{"formula": "MnBi3Ba4O12", "sg": "Im-3m, No. 229", "xc": "r2SCAN", "shortest Mn–O bond length [angstrom]": 2.01, "shortest Bi–O bond length [angstrom]": 2.12, "shortest Ba–O bond length [angstrom]": 3.00}
{"formula": "Al4RuY2Ge2", "sg": "I4/mmm, No. 139", "xc": "r2SCAN", "incompressibility [GPa]": 94}
{"formula": "C28H28MnN6O12", "sg": "P-1, No. 2", "xc": "r2SCAN+rVV10", "spacing between the uppermost valence band and the next one of like spin [eV]": 0.21, "absolute VBM↑–VBM↓ separation [eV]": 1.73}
{"formula": "PtLa4S7", "sg": "C2/m, No. 12", "xc": "r2SCAN", "free-carrier plasma energy without interband screening [eV]": 2.14, "minimum unscreened plasma energy over polarizations [eV]": 0.14, "lowest volume plasmon energy E_p [eV]": 1.31, "interband transition threshold [eV]": 0.97, "width of the transparency window above the plasmon [eV]": 0.09, "absorptance averaged over the solar spectrum in the opaque limit [%]": 73}
{"formula": "PaIBr3", "sg": "C2/m", "xc": "r2SCAN+rVV10", "average QTAIM atomic volume of Pa [Å3]": 21.6, "average QTAIM atomic volume of I [Å3]": 46.4, "average QTAIM atomic volume of Br [Å3]": 40.9}
{"formula": "TaCrBa2O6", "sg": "P63/mmc, No. 194", "xc": "HSE06", "calculated band-gap energy [eV]": 3.87}
{"formula": "SrV2O10As2", "sg": "P212121, No. 19", "xc": "HSE06", "calculated smallest direct gap [eV]": 2.94}
{"formula": "Cs2Ni3Te4", "sg": "Fmmm", "xc": "r2SCAN+rVV10", "shortest Ni–Te bond length [angstrom]": 2.50, "shortest Cs–Te bond length [angstrom]": 3.83}
{"formula": "Al2NaKH8", "sg": "R-3m, No. 166", "xc": "r2SCAN shifted to the HSE06 gap", "refractive index for 589 nm light polarised normal to the c axis": 1.67, "c-axis refractive index at 589 nm": 1.65}
{"formula": "La5SbTe5", "sg": "C2/m, No. 12", "xc": "r2SCAN+rVV10", "remark": "metallic, and in good metals electrons carry most of the heat", "B/G": 1.88, "longitudinal wave velocity [km s⁻¹]": 3.66, "speed of sound (transverse waves) [km s⁻¹]": 2.04, "mean sound speed [km s⁻¹]": 2.27, "Debye temperature T_D [K]": 203, "minimum lattice contribution to the thermal conductivity [W/(m K)]": 0.39}
{"formula": "Ga3ZrLa", "sg": "Cmcm, No. 63", "xc": "r2SCAN", "V_zz at the La nucleus [×10²¹ V/m²]": 3.98, "η of the EFG at La": 0.96, "unsigned quadrupole coupling constant (QCC) of La [MHz]": 19.8, "highest zero-field quadrupole resonance frequency of the La nuclei [MHz]": 3.83, "V_zz at the Zr nucleus [×10²¹ V/m²]": -5.75, "η of the EFG at Zr": 0.05}
{"formula": "C7H8BBrO3", "sg": "P-1, No. 2", "xc": "r2SCAN+rVV10", "VB1–VB2 splitting [eV]": 0.10}
{"formula": "In2CuAsS2", "sg": "I-4m2, No. 119", "xc": "GW (G0W0 from HSE06)", "Z factor at the valence band edge": 0.73, "QP renormalization factor Z_CBM": 0.79}
{"formula": "Sc4Y5", "sg": "I4/mmm, No. 139", "xc": "r2SCAN", "per-atom electron population of the occupied Y(4d) states": 2.2, "band center ε_4d − E_F of occupied Y states [eV]": -0.98, "per-atom electron population of the occupied Sc(3d) states": 1.7, "band center ε_3d − E_F of occupied Sc states [eV]": -0.81}
{"formula": "SrPtIn2", "sg": "Cmcm", "xc": "r2SCAN", "average QTAIM atomic volume of Sr [Å3]": 19.5, "average QTAIM atomic volume of Pt [Å3]": 28.1, "average QTAIM atomic volume of In [Å3]": 25.4}
{"formula": "LaRb3F6", "sg": "C2/m, No. 12", "xc": "r2SCAN", "average QTAIM charge of Rb [e]": 0.91, "average QTAIM charge of La [e]": 2.31, "average QTAIM charge of F [e]": -0.84}
{"formula": "ZrHfGe2", "sg": "Pmc21, No. 26", "xc": "r2SCAN", "free-carrier plasma energy without interband screening [eV]": 2.49, "minimum unscreened plasma energy over polarizations [eV]": 2.42, "lowest volume plasmon energy E_p [eV]": 18.03, "absorptance averaged over the solar spectrum in the opaque limit [%]": 45, "fraction of daylight transmitted by a 10-nm-thick film [%]": 26, "hyperbolic window width [eV]": 0.00}
{"formula": "Zr(C2O4)(OH)2", "sg": "C2/c, No. 15", "xc": "HSE06", "calculated smallest direct gap [eV]": 5.30, "calculated band gap including spin-orbit coupling [eV]": 5.07}
{"formula": "KHoC2O6", "sg": "C2/c, No. 15", "xc": "r2SCAN", "average QTAIM atomic volume of K [Å3]": 19.1, "average QTAIM atomic volume of Ho [Å3]": 12.6, "average QTAIM atomic volume of C [Å3]": 3.1, "average QTAIM atomic volume of O [Å3]": 15.1}
{"formula": "titanium diphosphide (TiP2)", "sg": "I4/mcm, No. 140", "xc": "r2SCAN", "optical absorption per unit volume of a small spherical particle in water between 400 and 700 nm [μm²/μm³]": 9.5, "optical absorption per unit volume of a small spherical particle in water between 700 and 1350 nm [μm²/μm³]": 3.3}
{"formula": "Y2Mg3Fe2", "sg": "Cmmm", "xc": "r2SCAN", "product of resistivity and electron mean free path along the least favourable axis [×10⁻¹⁶ Ω m²]": 38.7}
{"formula": "Mo3W", "sg": "P4/mmm, No. 123", "xc": "r2SCAN", "ε_1 at 633 nm": 3.7, "imaginary part of the dielectric function at 633 nm": 29}
{"formula": "trimanganese carbide (Mn3C)", "sg": "P6322, No. 182", "xc": "r2SCAN", "plasma energy ħω_p [eV]": 1.89, "root mean square (RMS) electron velocity on the Fermi surface [×10⁵ m/s]": 1.48, "ρλ [×10⁻¹⁶ Ω m²]": 22.1, "ħω_p,min [eV]": 1.78, "maximum Drude plasma frequency [eV]": 2.11, "product of resistivity and electron mean free path along the most favourable axis [×10⁻¹⁶ Ω m²]": 18.0}
{"formula": "Ba4Se3Cl", "sg": "I4/mmm, No. 139", "xc": "r2SCAN+rVV10", "electronic density of states at the Fermi level N(E_F) [per eV per atom]": 0.27}
{"formula": "AlCoLi4O6", "sg": "C2, No. 5", "xc": "HSE06", "magnitude of the largest Co magnetic moment within atomic spheres [μB]": 1.83}
{"formula": "Sn3La2", "sg": "P4/mbm, No. 127", "xc": "r2SCAN", "plasma energy ħω_p [eV]": 2.91, "root mean square (RMS) electron velocity on the Fermi surface [×10⁵ m/s]": 4.46, "ρλ [×10⁻¹⁶ Ω m²]": 29.0, "ħω_p,min [eV]": 2.57, "maximum Drude plasma frequency [eV]": 3.06, "product of resistivity and electron mean free path along the most favourable axis [×10⁻¹⁶ Ω m²]": 28.9}
{"formula": "ZrScAs2", "sg": "I41/amd, No. 141", "xc": "r2SCAN", "enthalpy of formation [eV per atom]": -1.46}
{"formula": "In2Pd8S", "sg": "P4/mmm, No. 123", "xc": "r2SCAN", "calculated band-gap energy [eV]": 0.00}
{"formula": "ScAgTe2O8", "sg": "Cmmm, No. 65", "xc": "r2SCAN", "electronic density of states at the Fermi level N(E_F) [per eV per atom]": 0.038}
{"formula": "MnNaAs", "sg": "P4/nmm, No. 129", "xc": "r2SCAN", "incompressibility [GPa]": 40}
{"formula": "Ni6CrMo", "sg": "Fmmm, No. 69", "xc": "r2SCAN", "net spin moment [μ_B/atom]": 0.00}
{"formula": "CaMgSe2", "sg": "R3m", "xc": "r2SCAN shifted to the HSE06 gap", "n(0)": 2.37, "electronic contribution to the dielectric constant": 5.62, "real part of the complex refractive index at 589 nm": 2.51, "long-wavelength Δn": 0.065, "Δn(589 nm)": 0.083, "constringence": 13}